1. Al4Ta2Sc in I4/mmm: r²SCAN+rVV10 DOS near E_F (about ±0.4 eV) 0.421 states/eV per atom
2. Sc3HfC2Sb2 in P3m1, Lu substituting for Sc (site 2 of 3), 1 in 12: r²SCAN DOS near E_F (about ±0.4 eV) 0.429 states/eV per atom
3. NiPtRuV in Pmmm, Ti substitutional on vanadium, on 1 of 8 sublattice sites: vdW-DF2 DOS near E_F (about ±0.4 eV) 0.955 states/eV per atom
4. PdHf2Ge2 in P4/mbm, As substitutional on Ge, on 1 of 12 sublattice sites: BEEF-vdW DOS near E_F (about ±0.4 eV) 0.410 states/eV per atom
5. MgZr2 in C2/m: HSE DOS near E_F (about ±0.4 eV) 0.481 states/eV per atom
6. CuFeCoGe2 in Pmma: r²SCAN DOS near E_F (about ±0.4 eV) 0.565 states/eV per atom
7. Hf3ZrSe7Te in P3m1, Cl substituting for Se (site 5 of 7), 1 in 21: rev-vdW-DF2 DOS near E_F (about ±0.4 eV) 0.267 states/eV per atom
8. In6GaSn2 in C2/m, neutral Ga-on-Sn antisite, 27-atom cell: r²SCAN+D3(BJ)-ATM DOS near E_F (about ±0.4 eV) 0.437 states/eV per atom
9. PdTiGe in P-6m2: revTPSS DOS near E_F (about ±0.4 eV) 0.623 states/eV per atom
10. Y2Ag2Mg2Ga in Cm: DFT-LDA DOS near E_F (about ±0.4 eV) 0.658 states/eV per atom
11. YCa8 in I4/mmm: r²SCAN DOS near E_F (about ±0.4 eV) 1.221 states/eV per atom
12. Ti3In in Fm-3m: BEEF-vdW DOS near E_F (about ±0.4 eV) 1.299 states/eV per atom, spin polarisation in the vicinity of the Fermi level -12.37 %, maximum site-projected spin moment 1.076 μB